| compound | system | functional | remark | result |
|---|---|---|---|---|
| bare α-Al2O3(0001) | N atom (bonded to 2 C and Si) of intact adsorbed SiH(NMe2)3, coverage 0.73 per nm² | PBEsol ΔSCF on r²SCAN+rVV10 geometries | not checked against measurements | N 1s core-level shift relative to N bonded to 2 C and Si in gas-phase SiH(NMe2)3 1.00 eV |
| hydroxylated monoclinic HfO2 (001) facet with 7.6 μ-OH groups per nm² | N atom (in C6H18N3Sn; bonded to 2 C and Sn; one of 2 alike) of the adsorbed product of the step O-H* + Sn(NMe2)4 → O-Sn(NMe2)3* + HNMe2, coverage 0.95 per nm² | HSE06 ΔSCF on r²SCAN+rVV10 geometries | not checked against measurements; the product may have lower forms | N 1s core-level shift relative to N bonded to 2 C and Sn in gas-phase Sn(NMe2)4 -1.02 eV |
| (101) face of alpha-cristobalite SiO2 carrying 4.9 hydroxyls per square nanometre as single silanols | N atom (in C9H23HfN3; bonded to 2 C and Hf; accepting an H bond from O; one of 2 alike) of the adsorbed product of the step O-Hf(NEtMe)3* + H → O-Hf(NEtMe)2(NMeCHMe)* + H2 (earlier: Hf(NEtMe)4 binds at O-H and loses NEtMe as HNEtMe), coverage 0.61 per nm² | PBEsol ΔSCF on r²SCAN+rVV10 geometries | not checked against measurements; the product may have lower forms | change in N 1s binding energy from its value for N bonded to 2 C and one Hf in tetrakis(ethylmethylamido)hafnium(IV) vapour 0.30 eV |
| Si3N4/GaN structure with polar interfaces | N atom (bonded to 1 H at 1.02 Å and 3 Ga at 1.92 to 1.94 Å; 0.9 Å into the GaN from the interface at the N face (000-1) of GaN) in a stack | PBEsol ΔSCF on HSE06 geometries | atoms' shifts narrowly missed their lab check; one small model of the interface | N 1s XPS peak shift toward higher binding energy from the average position inside the GaN 0.74 eV; initial-state N 1s binding-energy shift with respect to the average line position in the GaN interior 0.24 eV; final-state term of ΔEB(N 1s) relative to the mean line in the GaN interior 0.50 eV |